Relaxed structures from a DFT study of the reaction AlCH3(g) → AlCH3* (adsorption of a growth species) on H-covered AlN(000-1); H on three top atoms in four

They can include metastable forms, forms that only their symmetry keeps from distorting, and reference structures, such as a clean host or a free molecule. Many lattices were held, and may come from another functional. Learned potentials proposed many of the starting structures, and made any amorphous part.

A slab (49 Al, 1 C, 30 H and 51 N atoms), relaxed in r2SCAN+rVV10 with the first 45 atoms held:
131
Lattice="10.7519 0 0 -5.3759 9.3114 0 0 0 27.5" pbc="T T F"
H 0.842 0.057 6
H 2.317 0.795 6
H 7.594 2.252 6
H 6.218 3.161 6
H 7.692 3.899 6
H 2.218 5.356 6
H 0.842 6.265 6
H 2.317 7.003 6
H -3.158 8.459 6
N 1.792 0 6.337
N 7.168 3.104 6.337
N 1.792 6.208 6.337
H 7.168 0 6.707
H -0.896 1.552 6.707
H 4.48 1.552 6.707
H 1.792 3.104 6.707
H -0.896 4.656 6.707
H 4.48 4.656 6.707
H -3.584 6.208 6.707
H -0.896 7.76 6.707
H 4.48 7.76 6.707
Al 1.792 0 8.287
Al 7.168 0 8.287
Al -0.896 1.552 8.287
Al 4.48 1.552 8.287
Al 1.792 3.104 8.287
Al 7.168 3.104 8.287
Al -0.896 4.656 8.287
Al 4.48 4.656 8.287
Al -3.584 6.208 8.287
Al 1.792 6.208 8.287
Al -0.896 7.76 8.287
Al 4.48 7.76 8.287
N 3.584 0 8.875
N 8.96 0 8.875
N 0.896 1.552 8.875
N 6.272 1.552 8.875
N -1.792 3.104 8.875
N 3.584 3.104 8.875
N 0.896 4.656 8.875
N 6.272 4.656 8.875
N -1.792 6.208 8.875
N 3.584 6.208 8.875
N -4.48 7.76 8.875
N 0.896 7.76 8.875
Al 8.961 0 10.749
Al 3.584 3.105 10.748
Al -1.79 6.207 10.748
Al 3.578 0.001 10.764
Al 0.9 1.546 10.764
Al 6.276 1.558 10.764
Al 8.954 3.104 10.765
Al 0.898 4.658 10.757
Al 6.277 4.65 10.764
Al 3.582 6.208 10.758
Al -4.475 7.766 10.764
Al 0.899 7.757 10.757
N 1.793 0 11.394
N -0.895 1.551 11.363
N 4.48 1.554 11.365
N 1.793 3.107 11.37
N 7.168 3.104 11.394
N -0.892 4.657 11.37
N 4.479 4.657 11.368
N -3.581 6.208 11.365
N 1.792 6.207 11.377
N -0.892 7.759 11.369
N 4.479 7.757 11.369
N 1.792 9.309 11.369
Al 7.165 0 13.244
Al 4.488 1.542 13.24
Al -0.888 1.563 13.239
Al 1.787 3.104 13.245
Al -0.891 4.65 13.245
Al 4.485 4.661 13.243
Al 7.158 6.21 13.24
Al -0.891 7.765 13.242
Al 4.486 7.755 13.244
Al 1.794 0 13.296
Al 7.169 3.104 13.296
Al 1.793 6.204 13.255
N 8.964 0.003 13.866
N 6.264 1.532 13.867
N 0.89 1.572 13.868
N -1.77 3.106 13.863
N 3.587 3.102 13.872
N 0.899 4.656 13.882
N 6.261 4.675 13.865
N -1.792 6.209 13.871
N 3.581 6.207 13.876
N 6.263 7.743 13.869
N 0.899 7.754 13.878
N -1.767 9.309 13.868
Al 8.971 0.009 15.729
Al 3.594 3.096 15.733
Al -1.8 6.207 15.732
Al 3.525 0.001 15.761
Al 0.932 1.496 15.761
Al 6.309 1.607 15.763
Al 8.896 3.103 15.757
Al 6.308 4.602 15.758
Al 0.908 4.683 15.763
Al 3.559 6.218 15.753
Al 0.921 7.73 15.75
Al -4.446 7.82 15.767
N 1.8 0.003 16.284
N 4.488 1.547 16.329
N -0.889 1.561 16.325
N 1.801 3.107 16.326
N 7.169 3.106 16.277
N -0.9 4.657 16.313
N 4.479 4.658 16.32
N 7.165 6.21 16.331
N -0.887 7.755 16.329
N 4.484 7.767 16.311
N 1.8 9.309 16.313
N 1.793 6.203 16.399
H 9.85 1.542 17.349
H 1.804 3.097 17.35
H -0.9 4.657 17.337
H 4.483 4.677 17.347
H 4.409 7.745 17.339
H 1.837 9.268 17.34
H 4.487 1.556 17.353
H -3.582 6.207 17.355
H -0.899 7.755 17.354
Al 2.003 6.339 18.362
H 0.539 4.042 18.81
H -0.382 5.53 19.08
C 0.626 5.083 19.159
H 0.821 5.022 20.236

A slab (49 Al, 1 C, 30 H and 51 N atoms), relaxed in r2SCAN+rVV10 with the first 45 atoms held:
131
Lattice="10.7519 0 0 -5.3759 9.3114 0 0 0 27.5" pbc="T T F"
H 0.842 0.057 6
H 2.317 0.795 6
H 7.594 2.252 6
H 6.218 3.161 6
H 7.692 3.899 6
H 2.218 5.356 6
H 0.842 6.265 6
H 2.317 7.003 6
H -3.158 8.459 6
N 1.792 0 6.337
N 7.168 3.104 6.337
N 1.792 6.208 6.337
H 7.168 0 6.707
H -0.896 1.552 6.707
H 4.48 1.552 6.707
H 1.792 3.104 6.707
H -0.896 4.656 6.707
H 4.48 4.656 6.707
H -3.584 6.208 6.707
H -0.896 7.76 6.707
H 4.48 7.76 6.707
Al 1.792 0 8.287
Al 7.168 0 8.287
Al -0.896 1.552 8.287
Al 4.48 1.552 8.287
Al 1.792 3.104 8.287
Al 7.168 3.104 8.287
Al -0.896 4.656 8.287
Al 4.48 4.656 8.287
Al -3.584 6.208 8.287
Al 1.792 6.208 8.287
Al -0.896 7.76 8.287
Al 4.48 7.76 8.287
N 3.584 0 8.875
N 8.96 0 8.875
N 0.896 1.552 8.875
N 6.272 1.552 8.875
N -1.792 3.104 8.875
N 3.584 3.104 8.875
N 0.896 4.656 8.875
N 6.272 4.656 8.875
N -1.792 6.208 8.875
N 3.584 6.208 8.875
N -4.48 7.76 8.875
N 0.896 7.76 8.875
Al 8.96 0 10.748
Al 3.584 3.104 10.748
Al -1.792 6.207 10.748
Al 3.577 0 10.764
Al 0.899 1.546 10.764
Al 6.275 1.558 10.764
Al 8.953 3.104 10.764
Al 6.276 4.65 10.764
Al 0.897 4.657 10.757
Al 3.581 6.207 10.757
Al -4.476 7.765 10.764
Al 0.897 7.757 10.758
N 1.792 -0.001 11.394
N 4.479 1.553 11.365
N 9.855 1.551 11.365
N 1.792 3.107 11.37
N 7.168 3.104 11.395
N -0.893 4.657 11.37
N 4.478 4.658 11.368
N -3.582 6.207 11.366
N 1.792 6.207 11.378
N -0.894 7.758 11.369
N 4.478 7.757 11.369
N 1.791 9.309 11.37
Al 7.162 0.001 13.245
Al 4.488 1.542 13.24
Al -0.89 1.562 13.239
Al 1.786 3.103 13.245
Al -0.893 4.65 13.244
Al 4.483 4.66 13.242
Al 7.156 6.208 13.242
Al -0.893 7.764 13.244
Al 4.483 7.755 13.243
Al 7.167 3.104 13.298
Al 1.79 6.205 13.256
Al -3.584 9.31 13.296
N 8.963 0.002 13.866
N 6.264 1.534 13.869
N 0.887 1.569 13.863
N -1.771 3.106 13.869
N 3.587 3.102 13.87
N 0.895 4.656 13.881
N 6.258 4.673 13.869
N -1.794 6.207 13.872
N 3.58 6.206 13.879
N 6.259 7.741 13.869
N 0.898 7.755 13.875
N -1.77 9.309 13.866
Al 8.963 0.01 15.729
Al 3.59 3.092 15.731
Al -1.801 6.21 15.734
Al 3.521 0.001 15.759
Al 0.93 1.492 15.757
Al 6.308 1.607 15.767
Al 8.895 3.103 15.762
Al 6.305 4.601 15.762
Al 0.918 4.675 15.762
Al 3.548 6.209 15.752
Al 0.918 7.739 15.752
Al -4.449 7.817 15.764
N 7.175 0.004 16.307
N 4.485 1.546 16.33
N -0.89 1.558 16.326
N 1.799 3.096 16.309
N 7.169 3.108 16.286
N -0.893 4.661 16.328
N 4.474 4.657 16.33
N 7.162 6.208 16.33
N -0.893 7.757 16.317
N 4.475 7.76 16.32
N -3.582 9.31 16.281
N 1.79 6.201 16.398
H 1.803 3.094 17.333
H -0.866 7.771 17.345
H 4.43 7.782 17.346
H 1.806 9.235 17.335
H 4.481 1.547 17.354
H 9.853 1.539 17.35
H 4.48 4.638 17.355
H -0.906 4.659 17.353
H -3.578 6.211 17.354
Al 1.733 6.468 18.362
H 0.664 3.977 18.792
H 2.413 4.029 19.068
C 1.483 4.619 19.154
H 1.317 4.735 20.232

A slab (49 Al, 1 C, 30 H and 51 N atoms), relaxed in r2SCAN+rVV10 with the first 45 atoms held:
131
Lattice="10.7519 0 0 -5.3759 9.3114 0 0 0 27.5" pbc="T T F"
H 0.842 0.057 6
H 2.317 0.795 6
H 7.594 2.252 6
H 6.218 3.161 6
H 7.692 3.899 6
H 2.218 5.356 6
H 0.842 6.265 6
H 2.317 7.003 6
H -3.158 8.459 6
N 1.792 0 6.337
N 7.168 3.104 6.337
N 1.792 6.208 6.337
H 7.168 0 6.707
H -0.896 1.552 6.707
H 4.48 1.552 6.707
H 1.792 3.104 6.707
H -0.896 4.656 6.707
H 4.48 4.656 6.707
H -3.584 6.208 6.707
H -0.896 7.76 6.707
H 4.48 7.76 6.707
Al 1.792 0 8.287
Al 7.168 0 8.287
Al -0.896 1.552 8.287
Al 4.48 1.552 8.287
Al 1.792 3.104 8.287
Al 7.168 3.104 8.287
Al -0.896 4.656 8.287
Al 4.48 4.656 8.287
Al -3.584 6.208 8.287
Al 1.792 6.208 8.287
Al -0.896 7.76 8.287
Al 4.48 7.76 8.287
N 3.584 0 8.875
N 8.96 0 8.875
N 0.896 1.552 8.875
N 6.272 1.552 8.875
N -1.792 3.104 8.875
N 3.584 3.104 8.875
N 0.896 4.656 8.875
N 6.272 4.656 8.875
N -1.792 6.208 8.875
N 3.584 6.208 8.875
N -4.48 7.76 8.875
N 0.896 7.76 8.875
Al 8.96 0 10.748
Al 3.585 3.105 10.748
Al -1.792 6.207 10.748
Al 3.578 0 10.764
Al 0.9 1.546 10.764
Al 6.273 1.554 10.757
Al 8.958 3.104 10.757
Al 0.9 4.662 10.764
Al 6.273 4.654 10.758
Al 3.577 6.208 10.764
Al -4.477 7.765 10.764
Al 0.899 7.753 10.764
N 1.793 0 11.394
N 7.167 0.003 11.368
N -0.898 1.554 11.369
N 4.483 1.553 11.368
N 1.793 3.105 11.364
N 7.169 3.103 11.377
N -0.898 4.654 11.369
N 4.483 4.655 11.37
N 1.791 6.208 11.395
N 7.168 6.205 11.37
N -0.897 7.758 11.366
N 4.479 7.761 11.365
Al 7.162 0 13.242
Al 4.482 1.547 13.242
Al -0.892 1.558 13.244
Al 1.781 3.104 13.239
Al -0.892 4.651 13.244
Al 4.483 4.662 13.246
Al 7.162 6.208 13.246
Al 4.485 7.748 13.241
Al -0.89 7.769 13.24
Al 1.793 -0.001 13.295
Al 7.169 3.105 13.255
Al 1.792 6.208 13.297
N 3.607 0.002 13.867
N 0.885 1.569 13.862
N 6.274 1.555 13.878
N -1.793 3.106 13.88
N 3.581 3.102 13.868
N 0.883 4.639 13.869
N 6.275 4.652 13.874
N -1.789 6.209 13.873
N 3.603 6.207 13.868
N 6.263 7.742 13.866
N 0.887 7.78 13.868
N 3.584 9.309 13.869
Al 3.575 3.108 15.73
Al -1.79 6.216 15.735
Al 3.591 9.303 15.73
Al 3.521 0 15.761
Al 0.932 1.495 15.755
Al 6.293 1.583 15.75
Al 8.929 3.093 15.756
Al 6.28 4.632 15.754
Al 0.93 4.712 15.762
Al 3.517 6.206 15.767
Al 0.927 7.704 15.76
Al -4.448 7.817 15.762
N 1.795 0.002 16.279
N 7.17 0.004 16.326
N -0.891 1.547 16.309
N 4.485 1.556 16.322
N 1.785 3.103 16.326
N -0.903 4.652 16.332
N 4.473 4.654 16.306
N -3.582 6.209 16.31
N 1.787 6.21 16.284
N -0.892 7.765 16.329
N 4.482 7.755 16.329
N 7.172 3.103 16.397
H 9.855 1.533 17.333
H 4.47 1.589 17.348
H 4.547 4.619 17.334
H 7.142 6.16 17.338
H 1.813 9.31 17.35
H 1.804 3.101 17.351
H -0.893 4.672 17.357
H -0.904 7.754 17.353
H 4.483 7.759 17.354
Al 6.985 3.347 18.357
H 8.491 1.138 18.829
H -1.322 2.627 19.039
C 8.427 2.184 19.167
H 8.271 2.145 20.251

A slab (49 Al, 1 C, 30 H and 51 N atoms), relaxed in r2SCAN+rVV10 with the first 45 atoms held:
131
Lattice="10.7519 0 0 -5.3759 9.3114 0 0 0 27.5" pbc="T T F"
H 0.842 0.057 6
H 2.317 0.795 6
H 7.594 2.252 6
H 6.218 3.161 6
H 7.692 3.899 6
H 2.218 5.356 6
H 0.842 6.265 6
H 2.317 7.003 6
H -3.158 8.459 6
N 1.792 0 6.337
N 7.168 3.104 6.337
N 1.792 6.208 6.337
H 7.168 0 6.707
H -0.896 1.552 6.707
H 4.48 1.552 6.707
H 1.792 3.104 6.707
H -0.896 4.656 6.707
H 4.48 4.656 6.707
H -3.584 6.208 6.707
H -0.896 7.76 6.707
H 4.48 7.76 6.707
Al 1.792 0 8.287
Al 7.168 0 8.287
Al -0.896 1.552 8.287
Al 4.48 1.552 8.287
Al 1.792 3.104 8.287
Al 7.168 3.104 8.287
Al -0.896 4.656 8.287
Al 4.48 4.656 8.287
Al -3.584 6.208 8.287
Al 1.792 6.208 8.287
Al -0.896 7.76 8.287
Al 4.48 7.76 8.287
N 3.584 0 8.875
N 8.96 0 8.875
N 0.896 1.552 8.875
N 6.272 1.552 8.875
N -1.792 3.104 8.875
N 3.584 3.104 8.875
N 0.896 4.656 8.875
N 6.272 4.656 8.875
N -1.792 6.208 8.875
N 3.584 6.208 8.875
N -4.48 7.76 8.875
N 0.896 7.76 8.875
Al 8.96 0 10.748
Al 3.584 3.104 10.749
Al -1.792 6.207 10.748
Al 3.577 0 10.764
Al 0.899 1.546 10.764
Al 6.275 1.558 10.764
Al 8.953 3.103 10.764
Al 6.275 4.65 10.764
Al 0.898 4.658 10.758
Al 3.581 6.207 10.757
Al -4.476 7.765 10.764
Al 0.897 7.758 10.757
N 1.792 0 11.395
N 4.48 1.552 11.365
N 9.856 1.551 11.366
N 1.791 3.106 11.369
N 7.168 3.104 11.395
N -0.893 4.656 11.368
N 4.478 4.658 11.369
N -3.583 6.207 11.366
N 1.791 6.208 11.378
N -0.894 7.758 11.369
N 4.478 7.757 11.368
N 1.792 9.309 11.369
Al 7.162 0 13.244
Al 4.486 1.541 13.239
Al -0.888 1.562 13.24
Al 1.787 3.102 13.244
Al -0.892 4.649 13.242
Al 4.484 4.659 13.245
Al 7.155 6.205 13.24
Al -0.894 7.765 13.244
Al 4.483 7.753 13.242
Al 1.791 0 13.297
Al 7.168 3.104 13.297
Al 1.79 6.211 13.257
N 8.963 0.001 13.87
N 6.264 1.533 13.866
N 0.888 1.57 13.869
N -1.769 3.106 13.867
N 3.586 3.099 13.866
N 0.897 4.659 13.876
N 6.26 4.672 13.869
N -1.794 6.205 13.87
N 3.58 6.208 13.876
N 6.259 7.741 13.866
N 0.895 7.761 13.879
N -1.772 9.309 13.866
Al 8.968 0.007 15.731
Al 3.591 3.092 15.73
Al 0.92 4.677 15.75
Al -1.803 6.204 15.73
Al 3.554 6.197 15.749
Al 0.933 1.495 15.767
Al 6.306 1.608 15.76
Al 8.898 3.1 15.759
Al 6.302 4.595 15.767
Al 0.909 7.736 15.761
Al -4.446 7.812 15.759
Al -1.857 9.31 15.76
N 7.177 0 16.317
N 4.486 1.541 16.325
N -0.89 1.555 16.329
N 1.799 3.103 16.314
N 7.173 3.101 16.282
N 4.479 4.649 16.313
N -0.89 4.657 16.325
N 7.162 6.204 16.328
N -0.901 7.751 16.316
N 4.476 7.755 16.324
N -3.584 9.306 16.282
N 1.789 6.214 16.387
H 4.474 1.561 17.35
H 1.829 3.167 17.341
H 4.406 4.659 17.34
H -0.9 7.748 17.339
H 1.802 9.309 17.34
H -0.895 1.549 17.353
H -0.892 4.648 17.351
H -3.583 6.205 17.353
H 4.485 7.748 17.35
Al 1.9 6.055 18.348
H 0.464 8.487 18.606
C 0.942 7.657 19.147
H 0.17 7.244 19.815
H 1.664 8.12 19.838

A slab (49 Al, 1 C, 30 H and 51 N atoms), relaxed in r2SCAN+rVV10 with the first 45 atoms held:
131
Lattice="10.7519 0 0 -5.3759 9.3114 0 0 0 27.5" pbc="T T F"
H 0.842 0.057 6
H 2.317 0.795 6
H 7.594 2.252 6
H 6.218 3.161 6
H 7.692 3.899 6
H 2.218 5.356 6
H 0.842 6.265 6
H 2.317 7.003 6
H -3.158 8.459 6
N 1.792 0 6.337
N 7.168 3.104 6.337
N 1.792 6.208 6.337
H 7.168 0 6.707
H -0.896 1.552 6.707
H 4.48 1.552 6.707
H 1.792 3.104 6.707
H -0.896 4.656 6.707
H 4.48 4.656 6.707
H -3.584 6.208 6.707
H -0.896 7.76 6.707
H 4.48 7.76 6.707
Al 1.792 0 8.287
Al 7.168 0 8.287
Al -0.896 1.552 8.287
Al 4.48 1.552 8.287
Al 1.792 3.104 8.287
Al 7.168 3.104 8.287
Al -0.896 4.656 8.287
Al 4.48 4.656 8.287
Al -3.584 6.208 8.287
Al 1.792 6.208 8.287
Al -0.896 7.76 8.287
Al 4.48 7.76 8.287
N 3.584 0 8.875
N 8.96 0 8.875
N 0.896 1.552 8.875
N 6.272 1.552 8.875
N -1.792 3.104 8.875
N 3.584 3.104 8.875
N 0.896 4.656 8.875
N 6.272 4.656 8.875
N -1.792 6.208 8.875
N 3.584 6.208 8.875
N -4.48 7.76 8.875
N 0.896 7.76 8.875
Al 8.96 0 10.748
Al 3.583 3.104 10.748
Al -1.791 6.207 10.748
Al 3.577 0 10.764
Al 0.9 1.546 10.765
Al 6.275 1.558 10.764
Al 8.953 3.104 10.764
Al 0.898 4.658 10.759
Al 6.276 4.65 10.764
Al 3.581 6.207 10.756
Al -4.476 7.765 10.764
Al 0.897 7.757 10.757
N 1.792 -0.001 11.396
N 4.479 1.552 11.364
N 9.855 1.55 11.365
N 1.792 3.106 11.37
N 7.168 3.104 11.394
N -0.894 4.657 11.37
N 4.478 4.658 11.369
N -3.582 6.207 11.366
N 1.792 6.208 11.377
N -0.893 7.758 11.369
N 4.478 7.757 11.368
N 1.792 9.308 11.369
Al 7.162 0 13.244
Al 4.486 1.541 13.238
Al -0.889 1.562 13.24
Al 1.786 3.102 13.246
Al -0.892 4.65 13.245
Al 4.484 4.66 13.243
Al 7.156 6.207 13.241
Al -0.893 7.764 13.243
Al 4.484 7.754 13.242
Al 1.792 -0.001 13.298
Al 7.168 3.104 13.296
Al 1.79 6.208 13.255
N 8.963 0 13.869
N 6.263 1.533 13.862
N 0.887 1.568 13.868
N -1.771 3.105 13.866
N 3.588 3.101 13.867
N 0.898 4.659 13.874
N 6.259 4.673 13.869
N -1.794 6.209 13.873
N 3.581 6.208 13.878
N 6.258 7.741 13.868
N 0.895 7.757 13.879
N -1.77 9.308 13.868
Al 8.965 0.01 15.73
Al 3.587 3.092 15.73
Al -1.799 6.204 15.735
Al 3.521 0 15.761
Al 0.932 1.494 15.767
Al 6.304 1.609 15.755
Al 8.895 3.102 15.762
Al 6.304 4.598 15.763
Al 0.916 4.673 15.753
Al 3.549 6.208 15.75
Al 0.922 7.737 15.756
Al -4.446 7.813 15.761
N 7.172 0.005 16.308
N 4.486 1.545 16.325
N -0.891 1.555 16.329
N 1.799 3.097 16.305
N 7.167 3.103 16.28
N -0.896 4.656 16.312
N 4.475 4.656 16.322
N 7.163 6.207 16.329
N -0.888 7.754 16.331
N 4.476 7.758 16.327
N -3.581 9.305 16.283
N 1.793 6.21 16.396
H 7.185 0.007 17.332
H 4.476 1.564 17.349
H 1.794 3.182 17.334
H 4.445 4.626 17.348
H -0.843 4.652 17.339
H -0.896 1.554 17.353
H -3.574 6.203 17.353
H -0.908 7.756 17.356
H 4.473 7.778 17.351
Al 1.685 5.92 18.354
H 2.758 8.342 18.877
H 0.989 8.403 18.98
C 1.867 7.761 19.167
H 1.917 7.653 20.256
